{"formula": "gaseous In(iPr-fmd)2", "case": "name: bis(N,N'-diisopropylformamidinato)indium", "xc": "binary-encounter-Bethe (BEB) theory on G0W0 levels//ωB97X-D3(BJ)", "remark": "not checked against measurements", "total electron-impact ionization cross section at 8 eV [Å²]": 0.406, "total electron-impact ionization cross section at 10 eV [Å²]": 1.61, "total electron-impact ionization cross section at 12 eV [Å²]": 3.36, "total electron-impact ionization cross section at 15 eV [Å²]": 9.08, "total electron-impact ionization cross section at 20 eV [Å²]": 20.9, "total electron-impact ionization cross section at 30 eV [Å²]": 38.1}
{"formula": "gaseous GaMe(hfac)", "case": "name: (hexafluoroacetylacetonato)(methyl)gallium", "xc": "binary-encounter-Bethe (BEB) theory on G0W0 levels//ωB97X-D3(BJ)", "remark": "not checked against measurements", "total electron-impact ionization cross section at 8 eV [Å²]": 0.0615, "total electron-impact ionization cross section at 10 eV [Å²]": 0.257, "total electron-impact ionization cross section at 12 eV [Å²]": 0.605, "total electron-impact ionization cross section at 15 eV [Å²]": 1.58, "total electron-impact ionization cross section at 20 eV [Å²]": 5.29, "total electron-impact ionization cross section at 30 eV [Å²]": 12.6}
{"formula": "gaseous PH(NEtMe)2", "case": "name: bis(ethylmethylamino)phosphine", "xc": "binary-encounter-Bethe (BEB) theory on Hartree-Fock orbitals with an ωB97M-V threshold", "remark": "not checked against measurements", "total electron-impact ionization cross section at 8 eV [Å²]": 0.00269, "total electron-impact ionization cross section at 10 eV [Å²]": 0.490, "total electron-impact ionization cross section at 12 eV [Å²]": 1.37, "total electron-impact ionization cross section at 15 eV [Å²]": 3.21, "total electron-impact ionization cross section at 20 eV [Å²]": 8.23, "total electron-impact ionization cross section at 30 eV [Å²]": 16.0}
{"formula": "gaseous NbH", "case": "name: niobium monohydride", "xc": "binary-encounter-Bethe (BEB) theory on G0W0 levels//ωB97X-D3(BJ)", "remark": "not checked against measurements", "total electron-impact ionization cross section at 8 eV [Å²]": 0.301, "total electron-impact ionization cross section at 10 eV [Å²]": 1.39, "total electron-impact ionization cross section at 12 eV [Å²]": 2.68, "total electron-impact ionization cross section at 15 eV [Å²]": 4.23, "total electron-impact ionization cross section at 20 eV [Å²]": 5.93, "total electron-impact ionization cross section at 30 eV [Å²]": 7.48}
{"formula": "gaseous AlH(nBu)", "case": "name: butylhydridoaluminium", "xc": "binary-encounter-Bethe (BEB) theory on G0W0 levels//ωB97X-D3(BJ)", "remark": "not checked against measurements", "total electron-impact ionization cross section at 8 eV [Å²]": 0.160, "total electron-impact ionization cross section at 10 eV [Å²]": 0.634, "total electron-impact ionization cross section at 12 eV [Å²]": 1.33, "total electron-impact ionization cross section at 15 eV [Å²]": 3.31, "total electron-impact ionization cross section at 20 eV [Å²]": 7.08, "total electron-impact ionization cross section at 30 eV [Å²]": 12.1}
{"formula": "gaseous BH(AsH3)", "case": "name: (arsine)hydridoboron", "xc": "binary-encounter-Bethe (BEB) theory on G0W0 levels//ωB97X-D3(BJ)", "remark": "not checked against measurements; a ground state's spin is unsure; a species has a lower, rearranged form", "total electron-impact ionization cross section at 8 eV [Å²]": 0.182, "total electron-impact ionization cross section at 10 eV [Å²]": 0.873, "total electron-impact ionization cross section at 12 eV [Å²]": 1.48, "total electron-impact ionization cross section at 15 eV [Å²]": 2.53, "total electron-impact ionization cross section at 20 eV [Å²]": 4.62, "total electron-impact ionization cross section at 30 eV [Å²]": 7.11}
{"formula": "gaseous CBrI2", "case": "name: bromodiiodomethyl radical", "xc": "binary-encounter-Bethe (BEB) theory on G0W0 levels//ωB97X-D3(BJ)", "remark": "not checked against measurements", "total electron-impact ionization cross section at 8 eV [Å²]": 0.00503, "total electron-impact ionization cross section at 10 eV [Å²]": 0.321, "total electron-impact ionization cross section at 12 eV [Å²]": 1.94, "total electron-impact ionization cross section at 15 eV [Å²]": 4.98, "total electron-impact ionization cross section at 20 eV [Å²]": 9.31, "total electron-impact ionization cross section at 30 eV [Å²]": 14.3}
{"formula": "gaseous Co(CO)(NO)(py)", "case": "name: carbonyl(nitrosyl)(pyridine)cobalt", "xc": "binary-encounter-Bethe (BEB) theory on Hartree-Fock orbitals with an ωB97M-V threshold", "remark": "not checked against measurements; its ionization threshold is unsure; spin-contaminated", "total electron-impact ionization cross section at 8 eV [Å²]": 0.220, "total electron-impact ionization cross section at 10 eV [Å²]": 0.642, "total electron-impact ionization cross section at 12 eV [Å²]": 1.23, "total electron-impact ionization cross section at 15 eV [Å²]": 2.54, "total electron-impact ionization cross section at 20 eV [Å²]": 5.46, "total electron-impact ionization cross section at 30 eV [Å²]": 11.0}
{"formula": "gaseous NbOBr", "case": "name: bromooxoniobium", "xc": "binary-encounter-Bethe (BEB) theory on G0W0 levels//ωB97X-D3(BJ)", "remark": "not checked against measurements", "total electron-impact ionization cross section at 8 eV [Å²]": 0.00464, "total electron-impact ionization cross section at 10 eV [Å²]": 0.413, "total electron-impact ionization cross section at 12 eV [Å²]": 1.25, "total electron-impact ionization cross section at 15 eV [Å²]": 3.25, "total electron-impact ionization cross section at 20 eV [Å²]": 5.98, "total electron-impact ionization cross section at 30 eV [Å²]": 9.13}
{"formula": "gaseous Ti(NEtMe)4", "case": "name: tetrakis(ethylmethylamido)titanium", "xc": "binary-encounter-Bethe (BEB) theory on G0W0 levels//ωB97X-D3(BJ)", "remark": "not checked against measurements", "total electron-impact ionization cross section at 8 eV [Å²]": 0.151, "total electron-impact ionization cross section at 10 eV [Å²]": 1.57, "total electron-impact ionization cross section at 12 eV [Å²]": 3.47, "total electron-impact ionization cross section at 15 eV [Å²]": 8.70, "total electron-impact ionization cross section at 20 eV [Å²]": 20.2, "total electron-impact ionization cross section at 30 eV [Å²]": 36.6}
{"formula": "gaseous ZrI", "case": "name: zirconium monoiodide", "xc": "binary-encounter-Bethe (BEB) theory on G0W0 levels//ωB97X-D3(BJ)", "remark": "not checked against measurements; a ground state's spin is unsure", "total electron-impact ionization cross section at 8 eV [Å²]": 0.621, "total electron-impact ionization cross section at 10 eV [Å²]": 1.94, "total electron-impact ionization cross section at 12 eV [Å²]": 4.08, "total electron-impact ionization cross section at 15 eV [Å²]": 6.74, "total electron-impact ionization cross section at 20 eV [Å²]": 9.61, "total electron-impact ionization cross section at 30 eV [Å²]": 12.4}
{"formula": "gaseous MoCp(OH)", "case": "name: (cyclopentadienyl)(hydroxo)molybdenum", "xc": "binary-encounter-Bethe (BEB) theory on G0W0 levels//ωB97X-D3(BJ)", "remark": "not checked against measurements", "total electron-impact ionization cross section at 8 eV [Å²]": 0.703, "total electron-impact ionization cross section at 10 eV [Å²]": 1.88, "total electron-impact ionization cross section at 12 eV [Å²]": 3.36, "total electron-impact ionization cross section at 15 eV [Å²]": 5.99, "total electron-impact ionization cross section at 20 eV [Å²]": 10.3, "total electron-impact ionization cross section at 30 eV [Å²]": 16.2}
{"formula": "gaseous Ir(EtCp)", "case": "name: (ethylcyclopentadienyl)iridium", "xc": "binary-encounter-Bethe (BEB) theory on G0W0 levels//ωB97X-D3(BJ)", "remark": "not checked against measurements", "total electron-impact ionization cross section at 8 eV [Å²]": 0.676, "total electron-impact ionization cross section at 10 eV [Å²]": 2.33, "total electron-impact ionization cross section at 12 eV [Å²]": 4.23, "total electron-impact ionization cross section at 15 eV [Å²]": 7.58, "total electron-impact ionization cross section at 20 eV [Å²]": 13.3, "total electron-impact ionization cross section at 30 eV [Å²]": 21.0}
{"formula": "gaseous Ta(NH2)4", "case": "name: tetraamidotantalum", "xc": "binary-encounter-Bethe (BEB) theory on G0W0 levels//ωB97X-D3(BJ)", "remark": "not checked against measurements", "total electron-impact ionization cross section at 8 eV [Å²]": 0.607, "total electron-impact ionization cross section at 10 eV [Å²]": 1.30, "total electron-impact ionization cross section at 12 eV [Å²]": 2.63, "total electron-impact ionization cross section at 15 eV [Å²]": 4.92, "total electron-impact ionization cross section at 20 eV [Å²]": 8.85, "total electron-impact ionization cross section at 30 eV [Å²]": 13.9}
{"formula": "gaseous TiCl(OH)", "case": "name: chloro(hydroxo)titanium", "xc": "binary-encounter-Bethe (BEB) theory on G0W0 levels//ωB97X-D3(BJ)", "remark": "not checked against measurements", "total electron-impact ionization cross section at 8 eV [Å²]": 0.0295, "total electron-impact ionization cross section at 10 eV [Å²]": 0.231, "total electron-impact ionization cross section at 12 eV [Å²]": 0.598, "total electron-impact ionization cross section at 15 eV [Å²]": 2.13, "total electron-impact ionization cross section at 20 eV [Å²]": 4.35, "total electron-impact ionization cross section at 30 eV [Å²]": 7.14}
{"formula": "gaseous LuCl2", "case": "name: lutetium dichloride", "xc": "binary-encounter-Bethe (BEB) theory on G0W0 levels//ωB97X-D3(BJ)", "remark": "not checked against measurements", "total electron-impact ionization cross section at 8 eV [Å²]": 0.0953, "total electron-impact ionization cross section at 10 eV [Å²]": 0.388, "total electron-impact ionization cross section at 12 eV [Å²]": 0.725, "total electron-impact ionization cross section at 15 eV [Å²]": 2.59, "total electron-impact ionization cross section at 20 eV [Å²]": 5.29, "total electron-impact ionization cross section at 30 eV [Å²]": 8.63}